Task: estimate the rev-vdW-DF2//r2SCAN+rVV10 result for tetrakis(dimethylamido)hafnium adsorbed on a full inhibitor layer of butyl(dimethylamino)dimethylsilane (bound by SiMe2(nBu)(NMe2) → SiC8H20N* + ½ H2; 2.0 per nm²), less one molecule per cell, on clean W(110) surface (lateral cell area: 1.48 nm²) (remark: not checked against measurements).
Answer: adsorption energy for molecular (undissociated) adsorption, negative if favourable -0.72 eV

Q: What does HSEsol give for Cu substituting for Zn next to F substituting for O in wurtzite zinc(II) oxide (ground-state structure at each charge state q) (remark: not checked against measurements)?
A: The P_min (q = 0), lowest principal value of the elastic dipole tensor Pij (P > 0 for expansion) is 3.5 eV, the P2 (q = 0), elastic dipole tensor eigenvalue with P1 ≤ P2 ≤ P3 (positive for expansion) is 5.9 eV and the largest principal value of the elastic dipole tensor in charge state 0 (positive for lattice expansion) is 6.0 eV.

Q: What does HSE06 (partly with r2SCAN force constants) + T-matrix and Boltzmann transport give for Ge substituting for Ga in monoclinic gallia (1 × 10²⁰ defects per cm³ on tetrahedral gallium sites, each of charge +1, excluding scattering by free electrons and holes) (remark: the same calculation in r2SCAN missed its lab check on dopants that give free carriers)?
A: The average defect scattering rate of 1.5 THz phonons from mass contrast alone is 0.00074 ns⁻¹, the average defect scattering rate of 2 THz phonons from mass contrast alone is 0.0030 ns⁻¹, the average defect scattering rate of 3 THz phonons from mass contrast alone is 0.018 ns⁻¹, the average defect scattering rate of 4 THz phonons from mass contrast alone is 0.12 ns⁻¹ and the average defect scattering rate of 6 THz phonons from mass contrast alone is 0.21 ns⁻¹.

Q: What does r2SCAN give for a periodically ordered alloy containing 1 B_Si per 8 Si lattice sites in silicon (Si) in Fd-3m, no. 227 (Si7B (P-43m), uncharged cell, pure shear stress on (111) along [11-2], other stresses zero)?
A: The strain along the plane normal under 21% shear is -0.7 %, the strain along the plane normal under 24.5% shear is -0.6 %, the strain along the plane normal under 28% shear is -0.6 %, the strain along the plane normal under 31.5% shear is -0.7 %, the strain along the plane normal under 35% shear is -0.3 % and the strain along the plane normal under 36.8% shear is -0.3 %.

Task: estimate the r2SCAN+rVV10 result for an N atom (in C6H18HfN3; bonded to 2 C and Hf) of the adsorbed product of the step Hf(NMe2)4 → Hf(NMe2)3* + NMe2* on clean m-HfO2(-111) (θ = 0.76 nm⁻²) (remark: the product may have lower forms).
Answer: bonded N–C distance 1.45 Å, bonded N–Hf distance 2.03 Å and height above the topmost non-hydrogen atom of the adsorbate-free surface 2.8 Å

Q: What does rev-vdW-DF2//r2SCAN+rVV10 give for the reaction N-H* + HfCp(OMe)3 → N-Hf(OMe)3* + CpH (HfCp(OMe)3 = (cyclopentadienyl)trimethoxohafnium) on a-Si3N4 with 4.3 NH2/nm² and 4.3 NH/nm² (lateral cell area: 1.16 nm²) (remark: r2SCAN+rVV10 missed its lab check on barriers; its edge-sharing tetrahedra may be unusually reactive; one patch of a glass that a learned potential made; the slab has a lower form)?
A: The surface reaction barrier starting from the adsorbed state is 1.14 eV and the energy of the transition state with respect to the separated reactants is 0.12 eV.

Q: What does transition-state theory on rev-vdW-DF2//r2SCAN+rVV10 give for the reaction Ru(EtCp)2 → Ru(EtCp)* + EtCp* (Ru(EtCp)2 = bis(ethylcyclopentadienyl)ruthenium) at a full inhibitor layer of butylphosphonic acid (bound by BuPO3H2 → PC4H10O3* + ½ H2; 5.9 per nm²), less one molecule per cell, on clean Mo(110) surface (surface cell area 1.54 nm², p = 10 Pa) (remark: not checked against measurements; a surface atom is drawn up, over an unknown barrier; from a constrained structure, not a true saddle; its electronic state is in doubt; the reference layer relaxed to a lower form; with estimated vibrations)?
A: The common logarithm of the forward reaction rate coefficient (per second, from the adsorbed state) at 250 °C is -71.9.

Q: What does transition-state theory on optB88-vdW//r2SCAN+rVV10 give for the reaction Ru(tmm)(CO)3 → Ru(tmm)(CO)2* + CO (Ru(tmm)(CO)3 = tricarbonyl(trimethylenemethane)ruthenium) at a full inhibitor layer of butanoic acid (bound by nPrCOOH + OH* → C4H7O2* + H2O; 0.7 per nm²) on SiOCH, modeled as methylated amorphous SiO2 with 2.8 Si-CH3 and 1.4 OH per nm² (surface cell area 1.45 nm², p = 10 Pa) (remark: not checked against measurements; an unconfirmed saddle; one patch of a glass that a learned potential made; the slab may have a lower form; with estimated vibrations)?
A: The Arrhenius activation energy at 250 °C, relative to the adsorbed state is 1.64 eV, the common logarithm of the forward reaction rate coefficient (per second, from the adsorbed state) at 250 °C is -2.8, the log kb (base 10, backward reaction, s⁻¹) at 250 °C is 9.4 and the base-10 logarithm of the reactive sticking coefficient, 250 °C is -14.4.

Q: What does r2SCAN give for Ti substituting for Ni in MnP-type nickel monosilicide (remark: not checked against measurements)?
A: The Ω_rel is 9.4 Å³, the dE_f/dε for biaxial strain in the (001) plane, tension positive is -71 meV/% and the formation energy change per unit tensile strain under [100] uniaxial stress is -36 meV/%.

Task: estimate the r2SCAN+rVV10 result for the reaction O-H* + MoO2Cl2 → O-MoO2Cl* + HCl on 4H-SiC(0001), with one OH on each top Si atom (0.98 nm² cell) (remark: not checked against measurements; on the hexagonally stacked one of this polytype's two terraces).
Answer: final-state energy with products adsorbed, relative to reactants at infinite separation -0.66 eV, reaction energy from the separated reactants to the separated products -0.32 eV and desorption energy of the gaseous by-product 0.34 eV

Q: What does ωB97M-V/SMD//B3LYP-D4 give for the aqueous cleavage of the Si-O bond of Si(CH3)3-OSiH3 (a cluster model of a low-k organosilicate) by water (helped by F⁻) (with 3 extra water molecules treated explicitly, 1 mol L⁻¹ etchant, direct pathway involving no adduct) (remark: this method missed its lab check)?
A: The ΔG‡(25 °C, largest rise from reactants or any earlier minimum) is 114.2 kJ/mol, the log10 k (Eyring, per bond, k in s⁻¹, 25 °C, 1 M etchant) is -7.2 and the Eyring log(k2/M⁻¹ s⁻¹) per bond at 25 °C and infinite dilution is -7.2.

Task: estimate the r2SCAN+rVV10 result for the reaction H2(g) + CH3* → H* + CH4(g) (exchange with a surface group; the molecule's H atom bonds to the surface group's C atom, and the rest of the molecule stays on the surface) at a surface Ga atom on otherwise clean (2×4)-reconstructed (001) surface of GaP with mixed dimers (H bonded to a neighbouring P, A = 2.36 nm² per cell).
Answer: d(H–C) at the TS (bond formed) 1.48 Å, TS bond length of the H–H bond that is cleaved 1.09 Å, transition-state interatomic distance of the Ga–C bond broken in the reaction 2.21 Å and lower bound on the imaginary mode frequency at the first-order saddle point 1440 cm^-1

Task: estimate the PBEsol on r2SCAN geometries result for the antiphase domain boundary on (112) in boron phosphide (BP) in F-43m, no. 216 (average of two inequivalent boundaries) (remark: not checked against measurements).
Answer: fault energy per unit area 968 mJ/m²

Task: estimate the r2SCAN-D4//ωB97X-D3(BJ) result for the gas-phase dissociative electron attachment e⁻ + AlMe2(nBu) → AlMe2⁻ + nBu (remark: not checked against measurements).
Answer: 0 K thermochemical threshold energy 2.33 eV

Q: What does PBE0-D3(BJ)//ωB97X-D3(BJ) give for the gas-phase reaction MoF6 + C6H5OH → Mo(OC6H5)F5 + HF (second reactant: a molecular model of a phenolic hydroxyl; surface modeled: an oxidised carbon mask, or a resist) (remark: not checked against measurements)?
A: The ΔH of reaction at 298 K is -29.2 kJ/mol.

Q: What does r2SCAN with HSE06 band edges give for Se substituting for N in sinoite (disilicon dinitride oxide) (remark: a further charge may be stable; this method missed its lab check)?
A: The highest thermodynamically stable charge state is 1 e and the lowest charge state that is stable is -3 e.

Task: estimate the RPBE on r2SCAN geometries result for one impact of a neutral 6.8 eV Xe atom on clean Pt(111) surface (configuration of maximum force on the projectile, approach at 30° from perpendicular, extrapolated incoming path passing two first-layer Pt atoms at 0.83 and 1.94 Å, target temperature 0 K) (remark: not checked against measurements; one trajectory, not a mean).
Answer: potential energy V (zero for the slab at rest with the projectile far away) 4.92 eV

Q: What does r2SCAN+rVV10//rev-vdW-DF2 give for MoBr* → Mo* + Br* on Si-terminated tetragonal MoSi2(112) with 12.1 preadsorbed O atoms per nm² (simulation cell of 1.24 nm² in the surface plane) (remark: this method puts whole depositions too far uphill; the surface itself rearranges; the layer rearranges into a higher form than its reference, and a lower one may exist; an adsorbed atom has sunk below the surface; the layer has a lower arrangement that the search missed; may include a further rebuilding of the surface)?
A: The reaction energy relative to isolated adsorbed species, without coadsorbate interactions is -0.06 eV.

Q: What does RPBE//rev-vdW-DF2 give for HI(ads) + O(ads) → OH(ads) + I(ads) on Si-terminated NiSi2(111) (remark: not checked against measurements)?
A: The reaction energy relative to isolated adsorbed species, without coadsorbate interactions is -2.07 eV.

Q: What does r2SCAN+rVV10 give for a surface Al atom (bonded to 5 O; 1.9 Å below the adsorbate-free surface's top heavy atom) beside intact adsorbed CF2 on amorphous Al2O3 surface at a coverage of 7.2 OH per nm² (θ = 0.90 nm⁻²) (remark: one small patch, and a learned potential made the glass; the surface is metastable, as it has a lower form; at best metastable, as a reacted form is lower; a bond of the surface opens)?
A: The Al-O bond length (min) is 1.76 Å and the longest Al–O bond length is 2.07 Å.

Q: What does PBEsol ΔSCF on r2SCAN+rVV10 geometries give for a surface Rh atom (bonded to 2 H and 9 Rh; 0.1 Å above the adsorbate-free surface's top heavy atom) beside the adsorbed product of the step SiH3* → SiH2* + H* (earlier: SiH4 dissociates at its bond to H) on clean Rh(111) surface (θ = 1.01 nm⁻²) (remark: its lab check passed, but had no case like this; two H had left the Si atom beforehand, which the equation doesn't show; the product may have lower forms)?
A: The Rh 3d5/2 core-level binding energy relative to EF (calibrated against one experimental peak) is 306.85 eV and the ΔEB(Rh 3d5/2) relative to the substrate line is -0.37 eV.

Q: What does r2SCAN with half a core hole give for an O atom (neighbours Ga at 1.84 Å (which has 4 O), In at 2.06 Å (4 O), In at 2.22 Å (6 O); 2.46 Å from the defect) at an O vacancy (charge +2; the missing O was bonded to 2 In and 1 Ga; nearest metals Ga at 2.1 Å, In at 2.5 Å, In at 2.5 Å, Ga at 2.6 Å and Ga at 3.3 Å) in amorphous InGaZnO4 (remark: such values missed their lab check; a learned potential made the glass)?
A: The oxygen K-edge absorption threshold shift ΔE relative to the same atom in the absence of the defect is -0.50 eV and the O K-edge absorption centroid shift relative to the same atom without the defect is -0.08 eV.

Task: estimate the HSE06 on r2SCAN geometries result for an O atom (bonded to 1 Ga and 3 Zn; 2.67 Å from the defect) at interstitial H (charge -1; as H on metal; nearest metals Zn at 1.7 Å, Zn at 1.8 Å, Zn at 2.2 Å, Zn at 2.7 Å and Zn at 2.9 Å) in amorphous 1:1:4 indium-gallium-zinc oxide (remark: such values missed their lab check; a learned potential made the glass; usually not the lowest form at this charge).
Answer: ¹⁷O NMR quadrupolar coupling parameter C_Q -1.47 MHz

Task: estimate the r2SCAN with semicore states result for an O atom (bonded to 2 In and 1 Zn at 1.96 to 2.05 Å) in amorphous 2:1:2 indium-gallium-zinc oxide (defect-free quenched configuration #1) (remark: such values missed their lab check; a learned potential made the glass).
Answer: ¹⁷O NMR quadrupolar coupling parameter C_Q -4.03 MHz

Task: estimate the LDA on r2SCAN+rVV10 geometries result for a slab model of the orthorhombic Pca21 ZrO2 (101) surface (free-standing, 8 cation layers) (polar axis: c, cell: 1x2 (74 Å²), positive face: F⁻ added, negative face: F replaces O, 1 of each per cell) (remark: not checked against measurements).
Answer: energy of the parent bulk crystal relative to the bulk monoclinic (P21/c) phase 40.1 meV per cation and vacuum-level shift on going from the negatively to the positively polarised face -0.12 eV

Q: What does rev-vdW-DF2//r2SCAN+rVV10 give for the reaction Zr(NMe2)4 → C8H23N4Zr* + H* (by C-H scission; Zr(NMe2)4 = tetrakis(dimethylamido)zirconium) at a full inhibitor layer of butanethiol (bound by BuSH → C4H9S* + ½ H2; 6.1 per nm²) on bare Cu(111) (1.48 nm² cell) (remark: not checked against measurements; a surface atom is drawn up, over an unknown barrier; from a constrained structure, not a true saddle)?
A: The energy of the transition state with respect to the separated reactants is 2.88 eV, the surface reaction barrier starting from the adsorbed state is 3.31 eV and the shift of the transition-state energy by the inhibitor, inhibited less uninhibited surface, each at its best site is 3.56 eV.

Q: What does scalar-relativistic LDA give for a neutral Cd atom interacting with a second neutral Cd atom in vacuum (lowest-lying state found, measured from the free-atom dissociation limit) (remark: not checked against measurements)?
A: The interatomic potential at 0.35 Å is 8819.5 eV, the interatomic potential at 0.4 Å is 6080.3 eV, the interatomic potential at 0.45 Å is 4391.2 eV, the interatomic potential at 0.5 Å is 3271.1 eV, the interatomic potential at 0.6 Å is 1863.2 eV and the interatomic potential at 0.7 Å is 1066.0 eV.

Task: estimate the r2SCAN+rVV10 result for Zr(NMe2)4 adsorbed on bare RuAl(110) (not dissociated, surface concentration 1.00E14 cm-2).
Answer: net charge of the adsorbed species by Bader partitioning -0.02 e and adsorption-induced work function change -1.34 eV

Task: estimate the r2SCAN result for Ru-site Zn at the energy barrier top for 1/3[-12-10] shear on (10-10) in ruthenium metal (Ru) in P63/mmc, no. 194 (remark: not checked against measurements).
Answer: segregation energy at the site closest to the fault plane (negative = bound) -0.374 eV and ΔE_seg (most favorable site near the fault, negative = segregation favored) -0.535 eV

Task: estimate the rev-vdW-DF2 result for the decomposition SiHF2* → SiF2* + H* over MnP-structured RhSi (011), Si termination, axes b < a < c (remark: this method missed its lab check).
Answer: activation energy from the adsorbed reactant 0.26 eV

Q: What does RPBE//r2SCAN+rVV10 give for the reaction Al* + F* + H(Me2amd)(g) → Al(Me2amd)* + HF(g) (Me2amd = N,N'-dimethylacetamidinate) at a top Al atom (originally bonded to 5 F) on α-AlF3(01-12), 5c site (lateral cell area of 1.92 nm²) (remark: not checked against measurements)?
A: The reaction energy of ligand uptake is 0.17 eV.

Task: estimate the PBE0-D3(BJ) on r2SCAN+rVV10 geometries result for the reaction Zr-O + H2O → Zr-OH + H-O of one molecule with one Zr-O bond in a-Zr2Al2O7 (attack at Zr 6-fold coordinated by O, leaving O 3-fold coordinated by Zr at 104° and 146° to the reacting bond, one 1.97 Å bond chosen for low product energy) (remark: the same calculation in r2SCAN+rVV10 missed its lab check on reaction energies; a learned potential made the glass; other bonds change too; the search is unsure in glasses with a metal; the molecule splits at another bond first; the attacked bond doesn't fully break).
Answer: ΔE_rxn (vs. free molecule + empty glass, negative = favourable) -0.86 eV